Computed values

## trigonal K2PdC2(11-20) slab (space group P-3m1)
r2SCAN+rVV10 results
surface energy: 0.48 J/m^2

## monoclinic SrCo7B16O32 (space group C2)
r2SCAN+U results
density ρ: 4.26 g/cc

## Ag8Hg3RhSn4Se16 (space group Cm)
r2SCAN meta-GGA results
shear modulus μ: 13 GPa
Young's modulus of elasticity: 35 GPa

## trigonal Hf6N (space group P-31m), dilute limit of Co doping
r2SCAN meta-GGA results
dilute heat of solution of Co: 1.33 eV
ΔH_sol(Co) at saturation: 2.15 eV
Co impurity relaxation volume Ω_rel: 10.1 Å³

## monoclinic LaVO4 (space group P21/c)
a fit to the RPA's screening (on r2SCAN's bands) results
range-separation parameter μ: 1.39 Å⁻¹

## tetragonal LiY(SeO4)2 (space group I-4)
HSE06 hybrid DFT results
theoretical band gap: 5.71 eV

## cubic BaLa2O4(100) slab (space group Fd-3m)
r2SCAN meta-GGA results
surface energy: 0.84 J/m^2

## rhombohedral Ca4PtO6 (space group R-3c)
r2SCAN meta-GGA results
bulk modulus B_0: 120 GPa

## orthorhombic Lu2Ni2Hg (space group Cmmm)
r2SCAN meta-GGA results
volume per atom: 18.8 Å³/atom

## monoclinic Ir4Si5(110) slab (space group P21/m)
r2SCAN+rVV10 results
work function Φ: 4.86 eV

## tetragonal FeGe2 (space group I4/mcm)
DFT (PBEsol) results
formation energy: -0.15 eV per atom

## LiTmW2O8 (space group P2/c), (011) surface
r2SCAN meta-GGA results
surface energy: 0.59 J/m^2

## MnSc2O4 (space group Fd-3m)
r2SCAN meta-GGA results
volume per atom: 12.3 Å³/atom

## rhombohedral Nb6Ni6Zn(01-12) slab (space group R-3m)
r2SCAN meta-GGA results
surface energy: 2.55 J/m^2

## rhombohedral Ba3Rh7B2 (space group R-3m)
r2SCAN meta-GGA results
formation energy: -0.35 eV per atom

## tetragonal ZrRh2Cu (space group P4/mmm)
r2SCAN meta-GGA results
phonon-limited resistivity at 300 K along the most conductive direction (r2SCAN): 16.95 μΩ cm
resistivity anisotropy ρ_max/ρ_min (r2SCAN): 1.47
phonon-limited resistivity at 77 K from the Ziman formula (r2SCAN): 2.99 μΩ cm
phonon-limited (1/ρ)(dρ/dT) at T = 300 K from r2SCAN: 0.359 % per K
Drude mean free time of electrons at 300 K from the r2SCAN functional: 13.2 fs
plasma energy ħω_p (r2SCAN): 4.41 eV